First-principles data

AlN, vacancy–scandium defect pair (VAl–ScAl), overall spin moment 3 μB when the defect charge is 0, 2 μB when it is -1 / DD-r²SCAN (remark: the spin is unsure) / ε(0/-1) − E_v: 2.30 eV / E_c − ε(0/-1): 4.34 eV
hydroxylated Al2O3(0001) of the α phase, with 15.3 bridging OH groups per nm², reaction O-AlMeCl* + O → O-AlCl(CH2)* + OH (hydrogen abstraction by a radical; following O-H* + AlMe2Cl → O-AlMeCl* + CH4; the grafted Al is bonded to one O and two OH of the surface), periodic cell with a 1.37 nm² cross section / r²SCAN+rVV10 / TS bond length of the new O-H bond: 1.77 Å / saddle-point distance R(C···H) of the bond broken in the reaction: 1.12 Å / lower bound for the imaginary frequency ν‡ at the saddle point: 237 cm^-1
polar o-Hf0.5Zr0.5O2 with 6.25% of the cations replaced by Ba and 3.12% of the O sites left vacant as compensation, (111) film, ε_xx = ε_yy = 0%, single SQS cell (Hf15Zr15Ba2O62) / r2SCAN (remark: not checked against measurements) / cell parameter a: 5.312 Å / b-axis lattice parameter: 5.051 Å / lattice parameter c: 5.137 Å
the reaction Cu(Cp)* + H* → Cu* + CpH* on Al/Cu-terminated θ-CuAl2(101) / r²SCAN+rVV10//rev-vdW-DF2 (remark: the same calculation in rev-vdW-DF2 missed its lab check; the saddle is only one stage's, and another may be higher; DFT didn't follow the whole path) / activation energy relative to the separately adsorbed reactants: 1.16 eV
Pt (Fm-3m), kink in the A step (close-packed, with a square microfacet) on the (111) surface, unreconstructed, from the vicinal (9 7 13) surface with kinks 6.9 Å apart and terraces 9.3 Å wide, for the Pt atom with 7 neighbours within 3.32 Å / PBEsol / outward displacement from the bulk position normal to the vicinal surface: -0.19 Å / mean bond-length relaxation (d − d_bulk)/d_bulk: -2.6 % / occupied d-band center relative to the Fermi level: -2.64 eV
polar o-HfO2 with 12.5% of the cations replaced by Sc and 3.12% of the O sites left vacant as compensation, Hf28Sc4O62 SQS (one configuration), (111) film strained biaxially by -2%, collective polarization reversal, o-t-o path / r²SCAN+rVV10 (remark: includes an atom's hop to another site; the tetragonal structure is distorted) / mean distance moved by the anions relative to the cations: 0.552 Å / Z* of an anion averaged over its travel: -1.98 e
bare NiSi (010) substrate (Pnma axes, b < a, c), N atom (in C2H6N; bonded to 2 C, and to Si of the surface) of reacted Sn(NMe2)4 (split into C6H18N3Sn (on Ni and Si) and C2H6N (on Si)), adsorbate coverage of 0.44 per nm² / PBEsol ΔSCF on r²SCAN+rVV10 geometries (remark: its lab check passed, but had no case like this; the thin slab distorts; the surface is metastable, as it has a lower form; other products may be lower) / N 1s binding energy (referenced to the Fermi level, calibrated to one measured line): 398.40 eV
amorphous InGaZnO4 bearing 6.9 OH groups per square nanometer, surface O atom (bonded to Ga and In, and to Sn of the adsorbate; 0.4 Å below the adsorbate-free surface's top heavy atom) beside the adsorbed product of the step O-SnMe(NMe2)2* + H2O → O-SnMe(NMe2)(OH)* + HNMe2 (earlier: SnMe(NMe2)3 binds at O-H and loses NMe2 as HNMe2), adsorbate coverage of 0.86 per nm² / PBEsol ΔSCF on r²SCAN+rVV10 geometries (remark: its lab check passed, but had no case like this; one small patch, and a learned potential made the glass; the surface is metastable, as it has a lower form; the product may have lower forms) / E_B(O 1s) (adsorbate-free surface E_vac = 0, calibrated to one experimental line): 535.12 eV / ΔBE(O 1s) vs. the substrate peak: 0.47 eV
V_O with added F near the a-HfO2/a-SiO2 interface, depth in a-SiO2 = 0.8 Å, relative to interface 1 / HISS (remark: one site in one model; not checked against measurements) / binding energy with respect to atomic F (positive = exothermic binding), q = +1 → +1: 6.37 eV / binding energy with respect to atomic F (positive = exothermic binding) at E_F = E_V + E_g/2 of amorphous HfO2: 5.24 eV / E_bind of F (isolated-atom reference, positive = stable against loss of the atom), E_F at the amorphous HfO2 CBM: 2.06 eV
TaP (#109), suspended (001)-oriented film, 1.14 nm in thickness,, 8 atomic planes, different top and bottom terminations (top: Ta), ordered array of 9 H adatoms per nm² on the upper surface / PBEsol + non-self-consistent spin-orbit coupling on rescaled r²SCAN geometries / density of states at the Fermi energy per conductor atom: 0.471 states/(eV atom)
ZrSiO4 (#141), vacancy–phosphorus defect pair (VO–PSi), most stable geometry for each charge state / HSE06 (remark: not checked against measurements) / relaxation volume in charge state +1 with the Fermi level at the valence band maximum: -3.8 Å³ / relaxation volume of the defect with charge +1, electron chemical potential at the CBM: 0.6 Å³ / change in formation energy per unit tensile biaxial strain in the (001) plane for charge state +1 with the Fermi level at the valence band maximum: 27 meV/% / strain sensitivity of the defect formation energy under [100] uniaxial tensile stress, signed minimum over orientations (q = +1, Fermi level at VBM): 1 meV/% / upper limit over orientations of the formation energy vs. tensile strain slope, uniaxial stress along [100], charge +1, Fermi energy at the valence band edge: 24 meV/%
β-Ga2O3 (C2/m), Ca on Ga's site next to Ti on Ga's site, in its lowest form at each charge / HSE06 (remark: the supercell may bias an open shell's anisotropy; not checked against measurements) / change in formation energy per unit tensile biaxial strain in the (001) plane for charge state +1 with the Fermi level at the valence band maximum: -248 meV/% / rate of change of formation energy with axial tensile strain, stress applied along [100] only, charge +1, electron chemical potential at the valence band maximum: -54 meV/%